Simulation summary

When an O atom (bonded to 1 In, 1 Ga and 1 Zn; 2.83 Å from the defect) at an O vacancy (charge 0; the missing O was bonded to 4 In; nearest metals In at 1.9 Å, In at 2.2 Å, In at 2.6 Å, In at 2.7 Å and Zn at 3.2 Å) in amorphous In-Ga-Zn oxide (In:Ga:Zn = 2:1:1) is calculated with HSE06 on r²SCAN geometries (remark: such values missed their lab check; a learned potential made the glass), the quadrupole coupling C_Q of ¹⁷O is 5.77 MHz.

When one HF molecule in low-density amorphous SiO2 network (at one supercell's bottleneck, ringed by 9 Si and 9 O atoms and centred 2.56 Å from the nearest atom of the empty host, with a closest H–O contact of 2.08 Å) is calculated with transition-state theory on r²SCAN+rVV10 (remark: not checked against measurements; the glass is a bond-switching model; a lower path may be missing; uncertain by an order of magnitude or more; a real film may be far more permeable), the log10 of the permeability in mol/(m s Pa) (that cell's, dilute gas, 200 °C) is -12.0, the log10 of the permeability in mol/(m s Pa) (that cell's, dilute gas, 400 °C) is -12.5 and the log10 of the permeability in mol/(m s Pa) (that cell's, dilute gas, 900 °C) is -12.9.

We ran r²SCAN+rVV10 on one He atom in amorphous Al3O3N (at one cell's lowest site, centred 2.54 Å from the nearest atom of the undisturbed glass, closest contact He to O 2.57 Å) (remark: not checked against measurements; a learned potential made the glass) and found that its solution energy (from the free gas, negative if bound) is 0.10 eV and its zero-point correction to the solution energy is 0.04 eV.

When the (111) CSF in GaNi3 [No. 221] (R = 1/6[11-2], after in-plane sliding away from the ideal structure) is calculated with PBEsol on r²SCAN geometries (remark: the same calculation in r2SCAN missed its lab check), the fault energy is 135 mJ/m².